{"compound": "bare monoclinic-phase HfO2 (-111) substrate", "system": "surface Hf atom (bonded to 6 O, and to F of the adsorbate; 0.9 Å below the adsorbate-free surface's top heavy atom) beside intact adsorbed ClF3, coverage 0.76 per nm²", "method": "r²SCAN ΔSCF on r²SCAN+rVV10 geometries", "remark": "its lab check passed, but had no case like this; at best metastable, as a reacted form is lower; less sure for a transition metal in a compound", "Hf 4f7/2 core-level shift with respect to the substrate line [eV]": -0.04, "Hf 4f7/2 XPS shift due to initial-state effects, measured from the substrate's own peak [eV]": -0.21, "relaxation contribution to the Hf 4f7/2 chemical shift with respect to the substrate peak [eV]": 0.17}